DFT results

Calculations on RhMgBa2 (space group #160) with DFT-PBEsol yield an elastic constant C44 of 3.09 GPa, a Drude plasma energy (mean over directions) of 2.907 eV, a Drude plasma energy (in the basal plane) of 2.955 eV, a Drude plasma energy (along c) of 2.809 eV, a resistivity times mean free path, ρλ (mean over directions) of 20.52 10⁻¹⁶ Ω m² and a resistivity times mean free path, ρλ (in the basal plane) of 19.89 10⁻¹⁶ Ω m².